Q: What does DFT-PBEsol give for YNiSb (space group F-43m) (-2.4% biaxial strain in the (001) plane)?
A: The elastic strain energy is 18.75 meV/atom and the average of the two in-plane principal stresses (tension taken as positive) is -6.285 GPa.

Q: What does PET-OMAD-S (machine-learned potential) give for HfSnO<sub>4</sub> (space group Cmmm) ((001)-plane biaxial strain: -3%)?
A: The elastic strain energy is 23.78 meV/atom and the average of the two in-plane principal stresses (tension taken as positive) is -10.62 GPa.

Q: What does DFT-PBEsol give for Zn<sub>2</sub>GeTe<sub>4</sub> (space group I-42m) (+0.75% uniaxial strain parallel to [100])?
A: The elastic strain energy is 0.168 meV/atom and the σ (uniaxial, tension positive) is 0.242 GPa.

Q: What does DFT-HSE06 give for Ga<sub>3</sub>AlN<sub>3</sub>As (space group Pm) ((001)-plane biaxial strain: +1.2%)?
A: The elastic strain energy is 3.492 meV/atom and the average of the two in-plane principal stresses (tension taken as positive) is 3.406 GPa.

Task: estimate the PET-MAD-S 1.6 (machine-learned potential) result for InGa<sub>5</sub>As<sub>3</sub>Sb<sub>3</sub> (space group P3m1) ((0001)-plane biaxial strain: +1.6%).
Answer: elastic strain energy 5.100 meV/atom and average of the two in-plane principal stresses (tension taken as positive) 1.859 GPa

Task: estimate the GFN1-xTB (tight binding) result for HfSi<sub>5</sub>C<sub>6</sub> (space group R3) ((0001)-plane biaxial strain: +3%).
Answer: elastic strain energy 24.64 meV/atom and average of the two in-plane principal stresses (tension taken as positive) 10.48 GPa

Task: estimate the PET-OMAD-S (machine-learned potential) result for Mg<sub>3</sub>Zn<sub>2</sub>O<sub>5</sub> (space group R-3m) ((0001)-plane biaxial strain: -1.6%).
Answer: elastic strain energy 6.061 meV/atom and average of the two in-plane principal stresses (tension taken as positive) -6.483 GPa

Q: What does DFT-r2SCAN give for Sr<sub>4</sub>SiGeO<sub>8</sub> (space group F222) (applied [100]–[001] shear of +2.25%)?
A: The elastic strain energy is 0.661 meV/atom and the shear stress τ is 0.606 GPa.

Q: What does DFT-HSE06 give for MgHg<sub>3</sub>S<sub>2</sub>Te<sub>2</sub> (space group R3m) ((0001)-plane biaxial strain: -1%)?
A: The elastic strain energy is 1.583 meV/atom and the average of the two in-plane principal stresses (tension taken as positive) is -0.850 GPa.

Q: What does WC give for Mg<sub>2</sub>Cd<sub>2</sub>SSe<sub>3</sub> (space group P3m1) ((11-20)-plane biaxial strain: +1%)?
A: The elastic strain energy is 1.003 meV/atom and the average of the two in-plane principal stresses (tension taken as positive) is 0.704 GPa.

Task: estimate the DFT-r2SCAN result for Zn<sub>2</sub>SSe (space group P-4m2) ((001) biaxial strain, ε<sub>∥</sub> = +2.4%, ε<sub>⊥</sub> = 0).
Answer: elastic strain energy 11.30 meV/atom and average of the two in-plane principal stresses (tension taken as positive) 3.393 GPa

Task: estimate the BEEF-vdW result for Ba<sub>3</sub>In<sub>2</sub>O<sub>6</sub> (space group I4/mmm) ((110)-plane biaxial strain: -2%).
Answer: elastic strain energy 8.762 meV/atom and average of the two in-plane principal stresses (tension taken as positive) -3.790 GPa

Q: What does r2SCAN+D3(BJ) give for MgCu<sub>2</sub>SiS<sub>4</sub> (space group I-42m) ((001)-plane biaxial strain: +2.25%)?
A: The elastic strain energy is 5.531 meV/atom and the average of the two in-plane principal stresses (tension taken as positive) is 2.130 GPa.

Task: estimate the DFT-r2SCAN result for GaPSSe<sub>3</sub> (space group P1) ((001)-plane biaxial strain: +1%).
Answer: elastic strain energy 0.320 meV/atom and average of the two in-plane principal stresses (tension taken as positive) 0.196 GPa

Task: estimate the MACE-MPA-0 (machine-learned potential) result for ScPtPdIn (space group F-43m) ((111) biaxial strain, ε<sub>∥</sub> = -3.6%, ε<sub>⊥</sub> = 0).
Answer: elastic strain energy 48.26 meV/atom and average of the two in-plane principal stresses (tension taken as positive) -13.46 GPa

Q: What does PET-MAD-S 1.6 (machine-learned potential) give for GaAl<sub>2</sub>As<sub>3</sub> (space group I-4m2) (-1% uniaxial strain parallel to [001])?
A: The elastic strain energy is 0.497 meV/atom and the σ (uniaxial, tension positive) is -0.695 GPa.